DFT results

crystal & space group & theory & result \\
\hline
BaIn$_{2}$HfF$_{8}$ & P2/m & DFT-HSE06 & computed lowest direct bandgap 3.12 eV; computed electronic band gap E$_{g}$ with SOC included 3.03 eV; computed minimum direct band gap with spin-orbit coupling 3.11 eV \\
NaSr$_{3}$RuO$_{6}$ & R$\bar{3}$c & DFT-r2SCAN & DOS effective mass m$_{d}$* of the conduction band 14 m₀; CB effective density of states at 300 K 1.4e+21 cm⁻³; splitting between the lowest CB and the next like-spin CB 0.00 eV; hole effective mass 7.0 m₀; valence band DOS mass 16 m₀; 300 K effective density of valence-band states N$_{V}$ 1.6e+21 cm⁻³ \\
La$_{2}$Cu$_{7}$Zn$_{2}$Al & P2/m & DFT-r2SCAN & main component V$_{zz}$ of the EFG tensor at La 5.97 ×10²¹ V/m²; η$_{Q}$(La) 0.22; magnitude of the La quadrupole coupling constant 29.7 MHz; highest ν$_{NQR}$(La) 6.34 MHz; main component V$_{zz}$ of the EFG tensor at Zn 3.02 ×10²¹ V/m²; η$_{Q}$(Zn) 0.26 \\
BaMgAg & P-62m & DFT-r2SCAN & small-sphere absorption in water over the 400–700 nm range 35 μm²/μm³; small-sphere absorption in water over the 700–1350 nm range 6.5 μm²/μm³ \\
Sc$_{3}$TiAl$_{8}$ & R3m & DFT-r2SCAN & ⟨q$_{Bader}$⟩(Sc) 1.36 e; ⟨q$_{Bader}$⟩(Ti) 0.90 e; ⟨q$_{Bader}$⟩(Al) -0.62 e \\
Cs$_{3}$La$_{2}$PuSe$_{6}$ & C2/m & r2SCAN+rVV10 & magnetization M 0.42 Bohr magnetons per atom \\
Ba2PdAuBi2 & P-6m2 & r2SCAN+rVV10 & Ba 5p orbital occupancy per atom 6.0; Ba 5p-band center vs. E$_{F}$ (occupied states) -13.50 eV; Pd 4d orbital occupancy per atom 9.5; Pd 4d-band center vs. E$_{F}$ (occupied states) -2.22 eV; Au 5d orbital occupancy per atom 9.8; Au 5d-band center vs. E$_{F}$ (occupied states) -4.37 eV \\
AgZn2Al & R-3m & DFT-r2SCAN & main component V$_{zz}$ of the EFG tensor at Al -0.50 ×10²¹ V/m²; η$_{Q}$(Al) 0.00; magnitude of the Al quadrupole coupling constant 1.79 MHz; highest ν$_{NQR}$(Al) 0.537 MHz \\
C$_{14}$H$_{18}$N$_{4}$Se$_{2}$ & P$\bar{1}$ & r2SCAN+rVV10 & effective mass of electrons (4° from the normal to the a–c plane) 8.1 m₀; conduction-band effective mass at 7° from the a axis 9.8 m₀ \\
VMoNi$_{2}$ & P4/mmm & DFT-r2SCAN & d$_{NN}$(Ni–Ni) 2.55 Å; minimum vanadium–molybdenum bond distance d$_{min}$ 2.55 Å \\
Sr$_{5}$Ge$_{2}$Sb$_{2}$ & Cmce & r2SCAN+rVV10 & energy above hull (E$_{hull}$) 66 meV atom⁻¹; cohesion energy 3.57 eV atom⁻¹; D$_{calc}$ 4.51 g/cm³; DFT+SOC formation energy -0.963 eV atom⁻¹ \\
MgPt$_{6}$Sb & P4/mmm & DFT-r2SCAN & imaginary part of the interband dielectric function at 0.5 eV 13; imaginary part of the interband dielectric function at 0.75 eV 21; imaginary part of the interband dielectric function at 1 eV 38; imaginary part of the interband dielectric function at 1.25 eV 34; imaginary part of the interband dielectric function at 1.5 eV 28; imaginary part of the interband dielectric function at 2 eV 42 \\